Simulation summary

HSE run on Sn2OFBr (space group Cmme) finished: cell parameter a = 5.684 angstrom, lattice parameter b = 12.65 angstrom, unit-cell edge length c = 5.742 angstrom, D_calc = 5.667 g cm⁻³, average nearest-neighbor distance = 2.488 angstrom, smallest interatomic separation = 2.254 angstrom
PET-OMat-S (machine-learned potential) run on Zn4Mg4SeTe7 (space group Pmm2) finished: polycrystalline shear wave velocity = 1.938 km/s, elastic-constant Debye temperature TD = 205.1 K
r2SCAN+SOC run on Ta5Ti3C8 (space group R3m), Nb substituting for Ta (site 3 of 5), 20% Nb finished: N(E) within ~0.4 eV of EF = 0.283 states/eV per atom
LDA run on VMoTiO6 (space group P42nm) (remark: doubtful: it includes the strain energy of another functional's geometry) finished: formation energy per atom = -2.73 eV per atom
HISS run on Sr2Ag2PBi(11-20) surface (space group P3m1), 9.3 Å slab finished: calculated VBM–CBM gap = 1.29 eV
GGA-PBEsol run on PtFe4(110) surface (space group I4/m), 13.8 Å slab finished: N(E) within ~0.2 eV of EF = 0.891 states/eV per atom, near-EF spin polarization = -45.81 %, largest local spin magnetic moment μ_spin = 2.970 μ_B
r²SCAN run on ZnAg2F5(001) surface (space group Cmcm), 15.9 Å slab finished: N(E) within ~0.2 eV of EF = 0.573 states/eV per atom
HISS run on CaGe2O5 (space group P-1), Se substituting for O (site 3 of 5), 3.33% Se (remark: doubtful: the cell isn't fully relaxed) finished: calculated widest band gap in the vicinity of the Fermi level = 4.787 eV, calculated ε(lowest unoccupied) − ε(highest occupied) = 4.787 eV
optB88-vdW run on SnGeO4 (space group I41md) finished: calculated smallest valence-to-conduction band gap at the same k-point = 0.145 eV
PBEsol+D3 run on HgCd2Mg2SeTe4 (space group C2) finished: formation energy per atom = -0.50 eV per atom
r²SCAN run on WV2O5N (space group Cm), middle pair finished: cell parameter a = 6.693 angstrom, lattice parameter b = 6.490 angstrom, unit-cell edge length c = 8.829 angstrom, shortest N···N pair distance d_min = 4.077 angstrom
GGA-PBEsol run on AlCuAgTi (space group P4mm), neutral aluminum vacancy defect (Vac_Al), 32-atom supercell, referenced to the pure elements (remark: doubtful) finished: formation enthalpy = 2.77 eV